DFT results

Sn4Cu2ZrHf [#99], yttrium atom occupying a zirconium lattice site, 1-in-4 replacement by r2SCAN+SOC → DOS near EF (about ±0.4 eV) 0.394 states/eV per atom